Formula  Symmetry  System  Functional  Remark  Result
amorphous Ta$_2$O$_5$ with 4.7 OH per 100 Å² of surface  -  reaction Ru(tmm)(CO)3 → Ru(tmm)(CO)2* + CO (Ru(tmm)(CO)3 = tricarbonyl(trimethylenemethane)ruthenium) at a full inhibitor layer of butanethiol (bound by BuSH + OH* → C4H9S* + H2O; 3.1 per nm²), less one molecule per cell,, cell footprint 1.27 nm²  rev-vdW-DF2//r2SCAN+rVV10  not checked against measurements; one patch of a glass that a learned potential made; the slab has a lower form  reaction energy to the adsorbed products, relative to the separated reactants 0.77 eV; ΔE$_{rxn}$ (separated reactants → separated products) 1.07 eV
B1 MgO  -  niobium atom occupying a magnesium lattice site, lowest-energy structure taken separately for each charge  DD-r2SCAN  not checked against measurements  ε(+2/+1) − E$_v$ 4.56 eV; d(E$_T$ − E$_V$)/dp, +2/+1 level -7 meV/GPa; d[E$_C$ − ε(+2/+1)]/dP 72 meV/GPa
bare Ru(0001) surface  -  reaction [C2H2N3]H* + Ru(EtCp)2 → [C2H2N3]Ru(EtCp)* + EtCpH (Ru(EtCp)2 = bis(ethylcyclopentadienyl)ruthenium) at a full inhibitor layer of 1,2,4-triazole (bound by triazole → C2H3N3*; 3.8 per nm²), less one molecule per cell,, cell footprint 1.57 nm²  r2SCAN+rVV10  an unconfirmed saddle  r‡(H–C) for the reacting atoms 1.29 Å; r‡(Ru–N) for the reacting atoms 2.20 Å; r‡(N–H) for the reacting atoms 1.42 Å; TS Ru–C distance (reacting, shortest of 5) 2.49 Å; reacting ruthenium–carbon distance at the transition state, longest of 5 3.70 Å
the gas-phase reaction Mo(CH2CHCH2)Cp(CO)2 → Mo(CH2CHCH2)(CO)2 + Cp  -  -  PBE0-D3(BJ)  not checked against measurements; a ground state's spin is unsure  Δ$_r$H(298 K) 466.2 kJ mol⁻¹; ΔrS at 298 K, 1 bar 227 J/(mol K)
amorphous 1:2:1 indium-gallium-zinc oxide  -  O atom (bonded to 2 In and 1 Ga; 2.85 Å from the defect) at an O vacancy holding one H (charge -1; as H on metal; the missing O was bonded to 3 In and 1 Ga; nearest metals Ga at 2.3 Å, In at 2.3 Å, In at 2.4 Å, In at 2.5 Å and Zn at 3.1 Å)  DFT-r2SCAN  such values missed their lab check; a learned potential made the glass; it may ionize in a larger cell; metals trap two of the electrons, and in HSE06 such forms are almost never as stable as charge +1; includes a lasting rearrangement of the glass  ¹⁷O quadrupole coupling C_Q (eQV_zz/h) -4.92 MHz; electric field gradient asymmetry parameter 0.87
reaction SiOCH(CH3)2* → CH3CH(CH3)O* + Si* on Si-terminated C54-TiSi2(111)  -  -  r2SCAN+rVV10//rev-vdW-DF2  the same calculation in rev-vdW-DF2 missed its lab check  activation energy from the adsorbed reactant 1.00 eV
gaseous Cu(hfac)(C2H4)  -  hfac: hexafluoroacetylacetonato  PBE0-D3(BJ)  -  Cu-L bond length (L bound through O) 1.936 Å; Cu-L bond length (L bound through C) 1.973 Å; IAO atomic charge at the Cu centre 0.92 e; net Bader charge on the Cu center 0.77 e
AlN(10$\bar{1}$0) (clean surface)  -  C atom (bonded to 3 H and Al) of intact adsorbed AlMe2Cl, areal coverage of 1.08 per square nanometer  HSE06 ΔSCF on r2SCAN+rVV10 geometries  not checked against measurements; at best metastable, as a reacted form is lower  chemical shift of the carbon 1s binding energy relative to carbon bound to 3 H and Al in vapour-phase dimethylaluminium chloride -1.18 eV
gas-phase reaction MoOF4 + HOSiH2OSiH2OH → MoO(OSiH2OSiH2OH)F3 + HF  -  path: proton relay through the neighboring OH; second reactant: a molecular model of a pair of neighbouring silanols; surface modeled: silica  r2SCAN-D4//ωB97X-D3(BJ)  not checked against measurements; the direct proton transfer may be lower  Δ‡H at 298 K (singlet PES, referenced to separated reactants) -19.9 kJ mol⁻¹
α-cristobalite SiO2(101) with 4.9 single silanols per nm²  -  reaction O-Sn(NMe2)3* + H → O-Sn(NMe2)2* + HNMe2 (ligand's removal by a hydrogen atom; following O-H* + Sn(NMe2)4 → O-Sn(NMe2)3* + HNMe2; the grafted Sn is bonded to one O of the surface), 1.63 nm² cell  transition-state theory on HSE06-D3(BJ)//r2SCAN+rVV10 with a CCSD(T) cluster correction  not checked against measurements; a barrierless path may exist; a lower path may exist; the surface has already gained unpaired spins  log10 of the rate constant in s⁻¹ from the adsorbed state at 100 °C 2.8; log10 of the rate constant in s⁻¹ from the adsorbed state at 200 °C 5.0; log10 of the rate constant in s⁻¹ from the adsorbed state at 300 °C 6.4; log10 of the rate constant in s⁻¹ from the adsorbed state at 400 °C 7.4
AgTe3  Im-3m  r2SCAN structure  DFT-r2SCAN  without dispersion, so weakly bound layers or chains may lie too far apart; the lattice has imaginary phonons at 295 K in one or more functionals  ballistic conductance per unit area across the (001) plane 0.518 ×10¹⁵ S/m²; ballistic conductance per unit area across the (110) plane 0.619 ×10¹⁵ S/m²; ballistic conductance per unit area across the (111) plane 0.679 ×10¹⁵ S/m²
monoclinic indium gallium zinc oxide InGaZnO$_4$  P2/m  chromium atom occupying a gallium lattice site, Ga and Zn ordered in rows, charge +1, spin 1, about Cs symmetry, nucleus: O with 1 Cr at 1.90 Å and 3 In at 2.23 to 2.27 Å, 1.9 Å from the atom with the most spin  DD-PBE0 on HSE06 geometries  -  a$_{iso}$(¹⁷O) 2.34 MHz; anisotropic ¹⁷O hyperfine coupling constant b (A∥ = a + 2b) 2.18 MHz; e²qQ/h for ¹⁷O -2.01 MHz; net spin within the atom's Voronoi cell 0.023 electrons
cubic Ta  Im$\bar{3}$m  substitutional zirconium atom  PBEsol + defect scattering theory  spin-orbit coupling would change it  dilute-limit defect resistivity per at.% 0.887 μΩ cm per at.%
SiH$_3$SiHSiH$_3$* → SiH$_3$SiH* + SiH$_3$* on Si-terminated RhSi(011) (MnP type, lattice parameters b < a < c)  -  -  RPBE//rev-vdW-DF2  not checked against measurements; an adsorbate has partly split  energy change of the surface reaction, each species adsorbed on its own -0.54 eV
layered hexagonal GaN (constrained planar) with 33.3% of the cations replaced by Sc in complete columns along the c axis  -  Ga$_{32}$Sc$_{16}$N$_{48}$ cell at its equilibrium lattice parameters  HSE06 on r2SCAN+rVV10 geometries  not checked against measurements  highest occupied level relative to that of the wurtzite phase, aligned at the anions 0.91 eV; lowest unoccupied level relative to that of the wurtzite phase, aligned at the anions -0.22 eV
gas-phase reaction ZrEt4 + H2S → ZrEt3(SH) + C2H6  -  -  r2SCAN-D4//PBE0-D3(BJ)  not checked against measurements  ΔH$_{rxn}$ at 298 K -160.5 kJ mol⁻¹
thermal ALD cycle Rh(acac)(CO)$_2$ / purge / N$_2$H$_4$ / purge for Rh on Rh(211)  -  doses: 10 Pa for 2 s then 100 Pa for 10 s, with 5 s purges, acac: acetylacetonate  a mean-field microkinetic model on r2SCAN+rVV10//rev-vdW-DF2 (worse than guessing on published processes)  this model missed its lab check; every site acts as a step edge in the model; the precursor already loosens a ligand as it lands; the model has no sink for the precursor's carbon, so any that stays limits growth; the slab's lower magnetic state isn't used  minimum ALD-window substrate temperature (50–400 °C scanned) 225 °C
monoclinic HfO$_2$  -  pair made of the hydrogen interstitial and an oxygen interstitial, charge -1, C1 symmetry, local vibrational mode: the highest of 3, mainly a stretch of O-H  PBEsol at r2SCAN's lattice  -  harmonic frequency 3446 1/cm
bare W(110)  -  ordered monolayer of the amine C18H39N (R-NH2 → RNH2*, R = octadecyl), 4.72 molecules per nm², 1 per cell  BEEF-vdW on rev-vdW-DF2 geometries  this kind of calculation missed its lab check; such changes were mostly too negative  change in work function after coating (Δφ) -2.92 eV
Al(111)/wz-Al$_{0.67}$Sc$_{0.33}$N(0001)/Al(111) heterostructure under short-circuit conditions  -  8 cation monolayers, chemically ordered with zigzag rows of the minor cation, single-domain state, abrupt contacts to fcc Al strained onto the film  PBEsol with a finer k-mesh on r2SCAN+rVV10 geometries  the same calculation in HSE06 missed its lab check; an electrode reconstructed  φ$_{Bn}$ at the interface where P points from the electrode into the film 0.71 eV; φ$_{Bn}$ at the interface where P points from the film into the electrode 0.85 eV; hole barrier Φ$_h$ at the interface with negative bound polarization charge 2.16 eV; hole injection barrier at the electrode to which the polarization points 2.01 eV
HfZrO4  Pc  vacancy of O, polar orthorhombic phase, Hf and Zr in alternate (001) planes, charge -1, spin 1/2, on the O site with 2 Hf and 2 Zr at a mean 2.19 Å, about C1 symmetry, nucleus: Hf with 6 O at 2.05 to 2.21 Å, 3.26 Å from the atom with the most spin  PBEsol on HSE06 geometries  hardly checked against measurements for such a metal; the isotropic part lacks core polarization  ¹⁷⁷Hf isotropic hyperfine parameter a$_{iso}$ 1.55 MHz; b(¹⁷⁷Hf) in A∥ = a + 2b 3.87 MHz
reaction MoBr* + H* → Mo* + HBr* on Mo/N-terminated β-Mo2N(001)  -  -  harmonic transition-state theory on r2SCAN+rVV10//rev-vdW-DF2  the same calculation in rev-vdW-DF2 missed its lab check on barriers; the program warned about an electronic state; probably too high; no saddle, and the path may rise further  log10 k$_{fwd}$ (s⁻¹ per site, unit coverages) at 200 °C -14.8; log10 k$_{fwd}$ (s⁻¹ per site, unit coverages) at 300 °C -9.7; log10 k$_{fwd}$ (s⁻¹ per site, unit coverages) at 400 °C -6.1; log10(k$_{rev}$/s⁻¹) at 300 °C, per site at unit coverages 13.1
Pd(110) substrate with a pseudomorphic Cu coating  -  -  DFT-PBEsol  the same calculation in r2SCAN+rVV10 missed its lab check on wetting; two layers have merged into one denser, buckled layer  differential formation energy per atom of monolayer 3 (reference: unstrained bulk metal) -0.10 eV
substrate-free 1L-GaS with one adsorbed Al atom  -  -  r2SCAN+rVV10  -  stable charge state at midgap Fermi level 1 e
MFM capacitor at 0 V (ferroelectric: Pca21 Hf$_{0.5}$Zr$_{0.5}$O$_2$ (111), both electrodes: Rh (111))  -  ferroelectric: ordered alloy, 6 cation layers, single domain, electrodes: FCC Rh strained to the ferroelectric, interfaces: abrupt, polarization reference: cubic fluorite  PBEsol on r2SCAN+rVV10 geometries  not checked against measurements  electric field across the film thickness (negative when opposing the polarisation) 0.6 MV/cm
SiH$_2$I$_2$(ad) → SiHI$_2$(ad) + H(ad) on Ni/Si-terminated NiSi(111) precovered with 2.6 × 10¹⁴ Si atoms/cm²  -  1.16 nm² of surface per periodic cell  rev-vdW-DF2  DFT didn't follow the whole path  r(Si···H) of the scissile bond in the transition structure 1.56 Å; TS imaginary mode frequency with a frozen slab (absolute value) 40 1/cm; net adsorbate charge at the transition state from Bader analysis -0.08 e; ZPVE correction to the forward barrier height -0.04 eV
otherwise clean Si(001)-2×1 with in-plane strain ε∥ = −3.0%  -  reaction SiH2* → SiH* + H* (decomposition of an adsorbed fragment; the group's H moves to a surface Si atom that is bonded to its site) bridging neighbouring atoms of two dimers in one row (Si and Si), cell cross-section 2.22 nm² parallel to the surface  r2SCAN+rVV10  -  d(H–Si) at the TS (bond formed) 1.71 Å; TS bond length of the Si–H bond that is cleaved 1.79 Å; lower limit of the transition-state imaginary frequency 219 1/cm
gas-phase reaction Ru(C2H5)Cp(CO) + SiH(OSiH3)3 → RuH(Si(OSiH3)3)(C2H5)Cp(CO)  -  second reactant: a molecular model of a hydride; surface modeled: silica  ωB97M-V//ωB97X-D3(BJ)  not checked against measurements; the bond is only partly broken in the product  Δ$_r$H(298 K) -111.5 kJ mol⁻¹; reaction free energy ΔG at 100 °C and 1 bar -37.4 kJ mol⁻¹; reaction free energy ΔG at 200 °C and 1 bar -16.9 kJ mol⁻¹; reaction free energy ΔG at 300 °C and 1 bar 3.5 kJ mol⁻¹; reaction free energy ΔG at 400 °C and 1 bar 23.8 kJ mol⁻¹
an adlayer of C6H6 on Al-terminated γ-TiAl(110)  -  1.83 nm² cell  rev-vdW-DF2  -  work function Φ at 0.5 nm⁻² 4.07 eV; mean net charge per adsorbate from Bader analysis, coverage 0.5 per nm² -0.04 e; work function Φ at 1.1 nm⁻² 3.96 eV; mean net charge per adsorbate from Bader analysis, coverage 1.1 per nm² -0.05 e; work function Φ at 1.6 nm⁻² 3.90 eV; mean net charge per adsorbate from Bader analysis, coverage 1.6 per nm² -0.05 e
adsorbate-free Ge(100) with buckled Ge-Ge dimers in a p(2×2) arrangement  -  surface Ge atom (bonded to 3 Ge, and to C of the adsorbate; 0.4 Å below the adsorbate-free surface's top heavy atom) beside reacted ZnEt2 (split into C2H5Zn (on Ge) and C2H5 (on Ge)), areal coverage of 0.78 per square nanometer  HSE06 ΔSCF on r2SCAN+rVV10 geometries  its lab check passed, but had no case like this; a 3p hole stands in for the 3d one; other products may be lower  germanium 3d5/2 ionisation energy referred to the adsorbate-free surface's vacuum level after calibration against a single measured line 34.00 eV; Ge 3d5/2 BE shift from the substrate signal 0.18 eV
Ir(111) with a quarter monolayer of O adsorbed at fcc hollows in a (2×2) pattern  -  C atom (in CH3; bonded to 3 H, and to O of the surface) of reacted AlMe2Cl (split into CH3AlCl (on Ir and O) and CH3 (on O)), areal coverage of 0.98 per square nanometer  PBEsol ΔSCF on r2SCAN+rVV10 geometries  not checked against measurements; other products may be lower  ΔBE(C 1s) vs. C bonded to 3 H and Al in AlMe2Cl(g) (adsorbate-free surface work function added) 1.11 eV
H$_2$* + I* -> HI* + H* step on the Cu(111) slab  -  -  optB88-vdW//rev-vdW-DF2  the same calculation in rev-vdW-DF2 missed its lab check; probably too high; only an estimate, as no saddle converged  ΔE‡ from the separately adsorbed reactants 1.28 eV